{"formula": "*MoO2Br2 → *MoOBr2 + *O over Mo(321)", "xc": "harmonic transition-state theory on r2SCAN+rVV10//rev-vdW-DF2", "remark": "the same calculation in rev-vdW-DF2 missed its lab check on barriers; a pose with a barely broken bond is lower; it probably has a faster way to split; further bonds break past the saddle", "log10 of the backward rate constant in site⁻¹ s⁻¹ at 300 °C and unit coverages": 8.5}
{"formula": "the reaction HCHO* → CH2* + O* on Si-terminated C49-TiSi2(021) (axes a < c < b)", "xc": "harmonic transition-state theory on RPBE//rev-vdW-DF2", "log10 of the backward rate constant in site⁻¹ s⁻¹ at 300 °C and unit coverages": -2.9, "log10 of the reaction probability per gas-surface collision at 300 °C": -0.6}
{"formula": "reaction NbCp(CO)3* → Nb(CO)3* + (Cp)* on Si-terminated NbSi2(10-12)", "xc": "harmonic transition-state theory on rev-vdW-DF2", "remark": "this method missed its lab check on barriers; the saddle has no imaginary mode on a rigid slab; the surface itself rearranges; the barrier may be too low, as DFT didn't follow the whole path; the barrier may be far too high, as the path may not begin at the reactant's lowest pose; DFT didn't follow the whole path", "log10 of the backward rate constant in site⁻¹ s⁻¹ at 300 °C and unit coverages": 1.0}
{"formula": "elementary step SiI2CH2CHCH2* → CH2CHCH2* + SiI2* on NiSi(111) with mixed Ni/Si termination", "xc": "harmonic transition-state theory on RPBE//rev-vdW-DF2", "remark": "the surface itself rearranges; a bond is so stretched that an adsorbate may be little more than its pieces; no saddle was found on the path", "log10 of the backward rate constant in site⁻¹ s⁻¹ at 300 °C and unit coverages": -2.8}
{"formula": "the reaction Si2H6* → SiH3SiH2* + H* on Rh(111) precovered with 4.0 Cl per nm²", "case": "1.01 nm² cell", "xc": "harmonic transition-state theory on r2SCAN+rVV10//rev-vdW-DF2", "remark": "the same calculation in rev-vdW-DF2 missed its lab check on clean surfaces' barriers; a bond is so stretched that an adsorbate may be little more than its pieces; an adsorbed state may be short-lived; the saddle is mainly another motion than the bond's breaking; the slab's lower magnetic state isn't used", "log10 of the backward rate constant in site⁻¹ s⁻¹ at 300 °C and unit coverages": -19.5}
{"formula": "the reaction Al(CH3CH(CH2)CH3)3* + CuI* → Al(CH3CH(CH2)CH3)3I* + Cu* on Al-terminated θ-CuAl2(001)", "xc": "harmonic transition-state theory on r2SCAN+rVV10//rev-vdW-DF2", "remark": "the same calculation in rev-vdW-DF2 missed its lab check on barriers; the surface itself rearranges; only an estimate, as no saddle converged; further bonds break past the saddle", "log10 of the backward rate constant in site⁻¹ s⁻¹ at 300 °C and unit coverages": -1.6}
{"formula": "*H2O + *O → 2 *OH over CoSi(100) (Co/Si-terminated)", "xc": "harmonic transition-state theory on r2SCAN+rVV10//rev-vdW-DF2", "remark": "the same calculation in rev-vdW-DF2 missed its lab check on barriers; the energy of spin polarization is rev-vdW-DF2's; the slab's lower magnetic state isn't used", "log10 of the backward rate constant in site⁻¹ s⁻¹ at 300 °C and unit coverages": 6.8}
{"formula": "*CH3CH(CH3)OH → *CH3CH(CH2)OH + *H over Cu(111)", "xc": "harmonic transition-state theory on RPBE//rev-vdW-DF2", "log10 of the backward rate constant in site⁻¹ s⁻¹ at 300 °C and unit coverages": 7.2, "log10 of the reaction probability per gas-surface collision at 300 °C": -20.2}
{"formula": "*AlHF → *AlF + *H over Ru(0001)", "xc": "harmonic transition-state theory on r2SCAN+rVV10//rev-vdW-DF2", "remark": "the same calculation in rev-vdW-DF2 missed its lab check on barriers", "log10 of the backward rate constant in site⁻¹ s⁻¹ at 300 °C and unit coverages": 12.6}
{"formula": "the reaction RuH2(PF3)3* → RuH2(PF3)2* + PF3* on Al-terminated RuAl(100)", "xc": "harmonic transition-state theory on rev-vdW-DF2", "remark": "this method missed its lab check on barriers; an adsorbate has partly split", "log10 of the backward rate constant in site⁻¹ s⁻¹ at 300 °C and unit coverages": -12.8}
{"formula": "the reaction SiO* → O* + Si* on Si-terminated PtSi(011) (axes b < a < c)", "xc": "harmonic transition-state theory on RPBE//rev-vdW-DF2", "remark": "the surface itself rearranges", "log10 of the backward rate constant in site⁻¹ s⁻¹ at 300 °C and unit coverages": 10.9}
{"formula": "surface step IrCl(CO)3* + Zn* → Ir(CO)3* + ZnCl* on the (111) face of iridium", "xc": "harmonic transition-state theory on rev-vdW-DF2", "remark": "this method missed its lab check on barriers", "log10 of the backward rate constant in site⁻¹ s⁻¹ at 300 °C and unit coverages": 8.5}
{"formula": "the reaction TaBr5* + Al* → TaBr4* + AlBr* on Al-terminated Al3Ta(110)", "xc": "harmonic transition-state theory on rev-vdW-DF2", "remark": "this method missed its lab check on barriers; the surface itself rearranges; the saddle has no imaginary mode on a rigid slab; a lower path, on which other bonds change too, may exist; further bonds break past the saddle", "log10 of the backward rate constant in site⁻¹ s⁻¹ at 300 °C and unit coverages": -0.3}
{"formula": "the reaction CO* → C* + O* on Si-terminated TaSi2(10-12)", "xc": "harmonic transition-state theory on optB88-vdW//rev-vdW-DF2", "remark": "the same calculation in rev-vdW-DF2 missed its lab check on barriers; the surface itself rearranges", "log10 of the backward rate constant in site⁻¹ s⁻¹ at 300 °C and unit coverages": -5.4}
{"formula": "the reaction cyclo[CCHCHCHCH]* → CHCHCHCHC* on Si-terminated tetragonal MoSi2(112)", "xc": "harmonic transition-state theory on optB88-vdW//rev-vdW-DF2", "remark": "the same calculation in rev-vdW-DF2 missed its lab check on barriers; the surface itself rearranges; the barrier may be too low, as DFT didn't follow the whole path", "log10 of the reverse rate constant in s⁻¹ at 300 °C": 3.7}
{"formula": "the reaction SiCl4* → SiCl3* + Cl* on Si-terminated NiSi2(111)", "xc": "harmonic transition-state theory on RPBE//rev-vdW-DF2", "log10 of the backward rate constant in site⁻¹ s⁻¹ at 300 °C and unit coverages": -3.9, "log10 of the reaction probability per gas-surface collision at 300 °C": -14.9}
{"formula": "decomposition of adsorbed SiCl to Cl and Si adatoms over nickel-terminated delta-Ni2Si(100) (lattice constants ordered b < a < c)", "xc": "harmonic transition-state theory on optB88-vdW//rev-vdW-DF2", "remark": "the same calculation in rev-vdW-DF2 missed its lab check on barriers; the surface itself rearranges; the saddle is mainly another motion than the bond's breaking", "log10 of the backward rate constant in site⁻¹ s⁻¹ at 300 °C and unit coverages": 8.2}
{"formula": "I2(a) → 2 I(a), IrAl(110), Al/Ir termination", "xc": "harmonic transition-state theory on rev-vdW-DF2", "remark": "this method missed its lab check on barriers; no saddle, as the path falls straight to the products; a reactant or product has no intact minimum", "log10 of the backward rate constant in site⁻¹ s⁻¹ at 300 °C and unit coverages": -9.1}
{"formula": "SiCl3I* → SiCl3* + I* on Si-terminated HfSi(210) (b < c < a)", "xc": "harmonic transition-state theory on optB88-vdW//rev-vdW-DF2", "remark": "the same calculation in rev-vdW-DF2 missed its lab check on barriers; the barrier may be too low, as DFT didn't follow the whole path; it probably has a faster way to split", "log10 of the backward rate constant in site⁻¹ s⁻¹ at 300 °C and unit coverages": 2.4, "log10 of the reaction probability per gas-surface collision at 300 °C": 0.0}
{"formula": "the reaction Al(CH3CH(CH2)CH3)2(acac)* → Al(CH3CH(CH2)CH3)2* + acac* on Al/Rh-terminated RhAl(110)", "case": "acac: acetylacetonate", "xc": "harmonic transition-state theory on RPBE//rev-vdW-DF2", "remark": "the barrier may be too low, as DFT didn't follow the whole path; DFT didn't follow the whole path", "log10 of the backward rate constant in site⁻¹ s⁻¹ at 300 °C and unit coverages": 12.6, "log10 of the reaction probability per gas-surface collision at 300 °C": -18.4}
{"formula": "TiI4(ads) + AlCl3(ads) → AlCl3I(ads) + TiI3(ads) on Al-terminated γ-TiAl(110)", "xc": "harmonic transition-state theory on rev-vdW-DF2", "remark": "this method missed its lab check on barriers; DFT didn't follow the whole path", "log10 of the backward rate constant in site⁻¹ s⁻¹ at 300 °C and unit coverages": 4.1}
{"formula": "reaction BC* → B* + C* on Al/Sc-terminated Al3Sc(111)", "xc": "harmonic transition-state theory on r2SCAN+rVV10//rev-vdW-DF2", "remark": "the same calculation in rev-vdW-DF2 missed its lab check on barriers; the surface itself rearranges; an adsorbed atom has sunk below the surface", "log10 of the backward rate constant in site⁻¹ s⁻¹ at 300 °C and unit coverages": 6.6}
{"formula": "reaction W((CH3)3CN)2(CH3NCH2)(N(CH3)2)* → W((CH3)3CN)2(N(CH3)2)* + CH3NCH2* on Si-terminated tetragonal WSi2(112)", "xc": "harmonic transition-state theory on RPBE//rev-vdW-DF2", "remark": "the surface itself rearranges; the barrier may be too low, as DFT didn't follow the whole path", "log10 of the backward rate constant in site⁻¹ s⁻¹ at 300 °C and unit coverages": 0.7}
{"formula": "the reaction SiClI3* → SiClI2* + I* on Si-terminated TiSi(210) (axes b < c < a)", "xc": "harmonic transition-state theory on RPBE//rev-vdW-DF2", "remark": "it probably has a faster way to split", "log10 of the backward rate constant in site⁻¹ s⁻¹ at 300 °C and unit coverages": 3.9, "log10 of the reaction probability per gas-surface collision at 300 °C": -0.6}